First-principles data

We ran LDA on r²SCAN+rVV10 geometries on a shorted MIM structure with tantalum-terminated TaN(111) plates and a (100)-oriented P42/nmc HfO2 dielectric (film of 8 cation layers held to the polar phase's cell, pseudocubic indexing, 4-fold axis in-plane and aligned with the polar phase's long axis, rock-salt (B1) TaN in-plane strained to the film, abrupt, single domain) (remark: not checked against measurements; an electrode reconstructed; an electrode reconstructed in the reference capacitor) and found that its total energy referenced to the corresponding polar-phase capacitor is 108 meV per formula unit and its contribution of both interfaces and the field to the energy difference from the polar capacitor is 0.27 J m⁻².